When (O2)_i in amorphous In–Ga–Zn–O (In:Ga:Zn = 2:3:1) (site adjoining a void, optimized at q = 0 to O2 of spin multiplicity 3, one O with a 2.53 Å bond to In, the other with no M–O bond) is calculated with DFT (r2SCAN) (remark: a learned potential made the glass; not checked against measurements, and a related check on crystals missed; one site in one model), the effective electron correlation energy (U) is 0.17 eV.
When an interstitial nitrogen atom (N(i)) in zinc-blende aluminum phosphide [F-43m] is calculated with hybrid DFT (HSE06), the N–P nearest-neighbour bond length for charge +2 is 1.64 Å, the N–P nearest-neighbour bond length for charge +1 is 1.61 Å, the N–P nearest-neighbour bond length for charge 0 is 1.65 Å and the N–P nearest-neighbour bond length for charge -1 is 1.71 Å.
We ran hybrid DFT (HSE06) on a vacancy of Ge next to interstitial H in rutile GeO2 [P42/mnm] (charge -2, spin 1/2, about Cs symmetry, nucleus: Ge with 6 O at 1.77 to 1.96 Å, 4.34 Å from the atom with the most spin) (remark: the isotropic part lacks core polarization) and found that its isotropic ⁷³Ge hyperfine constant is 1.13 MHz and its b(⁷³Ge) (hyperfine tensor with A∥ = a + 2b) is 0.01 MHz.
We ran PBE0-D3(BJ) on gaseous GaCl2(OPh) and found that its dipole moment is 1.01 D, its energy of the highest occupied molecular orbital is -6.90 eV, its computed frontier orbital energy gap is 5.06 eV, its E_ZPE is 256.1 kJ mol⁻¹, its S°(298 K) is 437 J/(mol K) and its harmonic vibrational frequency of the most intense IR band is 1282 1/cm.
We ran ωB97X-D3(BJ) on the product complex for the gas-phase ligand-exchange reaction SiBr4 + Al(CH3)3 → SiBr3CH3 + Al(CH3)2Br (multiplicity: singlet) and found that its r(Al–Br) for the bond made in the reaction is 2.30 Å and its bond order (Mayer) of the Al–Br bond formed on going from reactants to products is 1.01.
We ran r2SCAN+rVV10//rev-vdW-DF2 on the reaction SiCl3* → SiCl2* + Cl* on W(110) (remark: not checked against measurements) and found that its reaction energy E_rxn, non-interacting separate adsorbates is -0.97 eV.
We ran DFT (r2SCAN) on an interstitial vanadium atom in monoclinic hafnia (most stable configuration on the diffusion path) (remark: a rival form or path lies close; not checked against measurements) and found that its relaxation volume for q = +2, E_F at the VBM is 6.8 Å3 and its Ω_rel for q = +2 with E_F at the conduction-band minimum is 8.6 Å3.
We ran DFT (PBEsol) on F interstitial at the (011) twin boundary in MnP-type NiSi (area per solute atom of 0.66 nm²) (remark: not checked against measurements) and found that its lowest segregation energy relative to an interstitial site in bulk NiSi (negative = favored) is -0.45 eV.
We ran r2SCAN+rVV10 on the band of the antisymmetric N-H stretch of weakly hydrogen-bonded NH2 bonded to Si (4 modes per cell) at the reacting site before the step N-H* + SiMe3(NMe2) → N-SiMe2(NMe2)* + CH4 on β-Si3N4(0001) functionalized with NH2 at 6.0/nm² and NH at 6.0/nm² (slab model with a cell area of 1.5 nm²) (remark: such values missed their lab check in r2SCAN+rVV10) and found that its intensity-weighted mean harmonic frequency is 3600 1/cm and its harmonic vibrational frequency upon H-to-D isotopic substitution is 2654 1/cm.
When kingstonite (Rh3S4) (after r2SCAN structural relaxation, unit cell with c < a < b) is calculated with r2SCAN+SOC + Boltzmann transport with a constant mean free path (remark: the same calculation in r2SCAN missed its lab check; the mean Hall coefficient's sign depends on the scattering that is assumed), the directionally averaged low-field Hall coefficient R_0 at T = 295 K is 11.3 ×10⁻¹⁰ m³/C.
When ruthenium diffusing by the vacancy mechanism in AlTi2C [P63/mmc] (Al-site substitutional–vacancy pair, vacancy also on the Al site) is calculated with RPBE on r2SCAN geometries (remark: the same calculation in r2SCAN missed its lab check; a lower path may be missing; diffusion in real samples may be far faster), the Q with thermal equilibrium vacancies (relative to bulk Al) is 3.31 eV.
When an O vacancy holding two H in amorphous In-Ga-Zn oxide (In:Ga:Zn = 1:2:1) (mean over sites) is calculated with hybrid DFT (HSE06) (remark: a learned potential made the glass; not checked against measurements), the energy of reaction per H for incorporation of H from H2 gas into the vacancy, q = 0 before and 0 after filling, E_F at CBM (negative = exothermic) is 0.14 eV and the energy of reaction per H for incorporation of H from H2 gas into the vacancy, q = +2 before and 0 after filling, E_F at CBM (negative = exothermic) is -0.10 eV.
We ran DFT (PBEsol) on a 3-atom molybdenum nucleus on the clean GaN(10-10) surface (most stable structure located, not reacted with the substrate) (remark: the same calculation in r2SCAN+rVV10 missed its lab check; rests on an intact structure that is metastable against reacting with the surface) and found that its E_b/n relative to isolated adatoms (positive = attractive) is 1.30 eV, its reaction energy for cluster(N) → cluster(N−1) + isolated adatom, all adsorbed is 1.48 eV, its energy per atom above the bulk-metal reference is 2.48 eV and its binding energy per atom relative to free atoms (positive = bound) is 4.64 eV.
When the gas-phase dissociative ionization e⁻ + Ir(EtCp) → Ir⁺ + EtCp + 2 e⁻ is calculated with ωB97M-V//ωB97X-D3(BJ) (remark: not checked against measurements; includes a large, rough spin-orbit shift; a ground state's spin is unsure), the reaction threshold energy from thermochemistry at 0 K is 11.77 eV.
We ran r2SCAN+rVV10//rev-vdW-DF2 on the dissociation of adsorbed PF2 into adsorbed PF and F on Ru(0001) (remark: the same calculation in rev-vdW-DF2 missed its lab check) and found that its transition-state energy relative to the adsorbed reactant is 0.70 eV.
When the gas-phase dissociative ionization e⁻ + Te(vinyl) → Te + C2H3⁺ + 2 e⁻ is calculated with PBE0-D3(BJ)//ωB97X-D3(BJ) (remark: not checked against measurements), the reaction threshold energy from thermochemistry at 0 K is 11.40 eV.
When single Sr atom on freestanding monolayer 1H-TaS2 with a V_Ta defect is calculated with rev-vdW-DF2 (remark: the same calculation in r2SCAN+rVV10 missed its lab check), the binding energy at the most stable site, relative to the free atom (positive = bound) is 5.27 eV, the energy of the Sr atom at its global minimum site, bulk Sr as reference is -3.69 eV and the energy at the most stable site relative to an adatom on the pristine sheet is -0.53 eV.
We ran RPBE//rev-vdW-DF2 on scission of CH3N(CH2)CHCHN(CH3)CH3* into CH3N(CH2)CHCHN(CH2)CH3* and H* on the (100) face of the δ phase of Ni2Si terminated by Ni (axes b < a < c) and found that its transition-state energy relative to the adsorbed reactant is 0.77 eV.
When an F atom (bonded to Ir of the surface; one of 3 alike) of reacted ClF3 (split into Cl (on Ir) and 3 × F (on Ir)) on adsorbate-free Ir (111) facet (adsorbed at a surface density of 0.98 × 10¹⁴ per cm²) is calculated with RPBE ΔSCF on r2SCAN+rVV10 geometries (remark: not checked against measurements; other products may be lower), the chemical shift ΔE_b of the F 1s photoelectron line against its mean position for the different Cl-bonded F atoms in ClF3 vapour, on adding the substrate's work function before adsorption is -5.73 eV.
We ran RPBE//rev-vdW-DF2 on the dissociation of adsorbed Al(N(CH3)2)Cl2 into adsorbed Al(N(CH3)2)Cl and Cl on Al/Co-terminated CoAl(110) and found that its transition-state energy relative to the adsorbed reactant is 0.06 eV and its energy of the activated complex relative to the reactant in the gas phase is -0.88 eV.
When a Zn atom (neighbours O at 1.93, 1.93, 1.95 and 2.17 Å; nearest metal Ga at 2.85 Å; 2.53 Å from the defect) at interstitial H (charge +1; as a hydroxyl; nearest metals Ga at 2.5 Å, Zn at 2.5 Å, Zn at 2.9 Å, In at 3.1 Å and In at 3.4 Å) in InGaZnO4 (amorphous, low density, 5.24 g/cm³) is calculated with LAK ΔSCF on r2SCAN geometries (remark: not checked against measurements; a learned potential made the glass; without the cell's charged background, about 0.2 eV higher per unit of positive charge), the core-electron binding energy shift ΔCEBE of Zn 2p from the Zn mean in the defect-free film is 0.57 eV.
We ran scalar-relativistic LDA on a two-atom system of uncharged Li and O in free space (most stable electronic state found, E = 0 for the dissociated atoms) (remark: not checked against measurements) and found that its pair potential V(r) at r = 0.05 Å is 5099.7 eV, its pair potential V(r) at r = 0.07 Å is 3283.4 eV, its pair potential V(r) at r = 0.1 Å is 1994.0 eV, its pair potential V(r) at r = 0.125 Å is 1424.6 eV, its pair potential V(r) at r = 0.15 Å is 1060.0 eV and its pair potential V(r) at r = 0.2 Å is 628.9 eV.
We ran rev-vdW-DF2 on the band of the antisymmetric Si-Cl stretch of Cl bonded to Si (one mode per cell) at the reacting site after the step SiH2Cl2(g) → SiHCl2* + H* (at two bonded surface atoms (bare Si and bare Si)) on otherwise H-terminated Si(110) (slab model with a cell area of 1.3 nm²) (remark: the product may have lower forms) and found that its mean bond distance of the stretching bonds is 2.076 Å.
We ran HISS on nickel substituting for silicon (NiSi) in zinc-blende SiGe (ordered alloy, total magnetic moment 2 μB for q = 0 and 1 μB for q = -1) (remark: the same atoms are lower as another defect; the spin is unsure) and found that its generalised configuration coordinate offset ΔQ between the 0 and -1 charge states is 3.86 amu^½ Å and its largest atom displacement on changing charge state, 0/-1 is 0.19 Å.
When an ordered monolayer of the phosphonic acid C10H6F17O3P (R-PO(OH)2 → RPO3H* + H*, R = 1H,1H,2H,2H-perfluorodecyl, H* on a surface anion) on pristine m-WO3(001) (3.69 × 10¹⁴ molecules/cm², 2 per cell) is calculated with rev-vdW-DF2 (remark: protons moved, so the layer isn't quite the equation's product), the N_gauche in the tails is 0 per cell, the mean number of surface anchoring bonds is 1 per molecule and the mean d(O_mol–W_surf) is 2.17 Å.
We ran transition-state theory on HSE06-D3(BJ)//r2SCAN+rVV10 on the reaction PH2(tBu) → C4H10P* + H* (by P-H scission, with the H going to the surface's O, opening one of the surface's Si-O bonds; PH2(tBu) = (tert-butyl)phosphine) on a-SiO2 slab with 4.1 surface OH per nm² (cell footprint 1.45 nm², gas pressure set to 10 Pa) (remark: r2SCAN+rVV10 missed its lab check on sticking probabilities; a lower path may exist; one patch of a glass that a learned potential made; the product can fall back, so it assumes a further step that takes 1 s; the slab has a lower form; with estimated vibrations) and found that its log10(r_net / s⁻¹) per site at 150 °C, competing reactions neglected is -21.1, its log10(r_net / s⁻¹) per site at 250 °C, competing reactions neglected is -18.6, its log10(r_net / s⁻¹) per site at 350 °C, competing reactions neglected is -17.9 and its log10(r_net / s⁻¹) per site at 450 °C, competing reactions neglected is -17.4.
When an O atom (bonded to 3 In and 1 Zn; 3.35 Å from the defect) at an O vacancy holding one H (charge +1; as H on metal; the missing O was bonded to 2 In and 1 Ga; nearest metals In at 2.1 Å, In at 2.1 Å, Ga at 2.8 Å, Zn at 3.7 Å and Ga at 3.9 Å) in amorphous indium gallium zinc oxide with an atomic ratio of In:Ga:Zn = 2:1:1 is calculated with HSE06 on r2SCAN geometries (remark: such values missed their lab check; a learned potential made the glass; includes a lasting rearrangement of the glass; the sign means little, as η is near 1), the nuclear quadrupole coupling constant C_Q of ¹⁷O is 1.65 MHz.
When the gas-phase reaction Hf(CH3)2Cp2 + SiF(OSiH3)3 → Hf(CH3)Cp2F + Si(CH3)(OSiH3)3 (second reactant: a molecular model of a fluoride; surface modeled: silica) is calculated with transition-state theory with Eckart tunneling on r2SCAN-D4//ωB97X-D3(BJ) (remark: not checked against measurements), the base-10 logarithm of the limiting high-pressure rate constant k_∞ in cm³ molecule⁻¹ s⁻¹ at 100 °C is -29.4, the base-10 logarithm of the limiting high-pressure rate constant k_∞ in cm³ molecule⁻¹ s⁻¹ at 200 °C is -26.8, the base-10 logarithm of the limiting high-pressure rate constant k_∞ in cm³ molecule⁻¹ s⁻¹ at 300 °C is -25.2 and the base-10 logarithm of the limiting high-pressure rate constant k_∞ in cm³ molecule⁻¹ s⁻¹ at 400 °C is -23.9.
We ran rev-vdW-DF2 on Al(CH3)2(ads) + TiI4(ads) → Al(CH3)2I(ads) + TiI3(ads) on Al-terminated γ-TiAl(110) (remark: this method missed its lab check; an adsorbed state has a lower form, perhaps behind a barrier; a lower minimum lies just before the saddle; no saddle, and the path may rise further; a reactant or product has no intact minimum; the top lies below the separated reactants or products) and found that its barrier along the proposed path, relative to the separately adsorbed reactants is -1.70 eV.
We ran DFT (r2SCAN) on a freestanding 0.68 nm thick membrane with (110) surface orientation, made of tungsten disilicide [I4/mmm] (3-atomic-layer slab, ordered O adsorption on the top side at a coverage of 5.6 × 10¹⁴ atoms/cm²) (remark: not checked against measurements) and found that its oxygen adsorption energy ΔE_ads per adatom (referenced to ½ O2, negative if favorable, without zero-point correction) is -3.25 eV.
When the reaction Ni* + Hhfac(g) → Ni(hfac)* + H* (on O) at a top Ni atom (originally bonded to 5 O) on clean NiO(100) (in-plane supercell area: 1.38 nm2) is calculated with HSE06-D3(BJ)//r2SCAN+rVV10 (remark: not checked against measurements), the ligand uptake energy (negative = exothermic) is -1.66 eV.
We ran hybrid DFT (HSE06) on an interstitial hydrogen atom (H(i)) in theta-aluminum oxide (charge 0, spin 1/2, about Cs symmetry, nucleus: Al with 6 O at 1.85 to 2.01 Å, 4.01 Å from the atom with the most spin, mean of 2 alike) (remark: this charge is never the stable one; the isotropic part lacks core polarization) and found that its isotropic hyperfine parameter a for ²⁷Al is 16.6 MHz and its b(²⁷Al) = (A_∥ − A_iso)/2 is 1.30 MHz.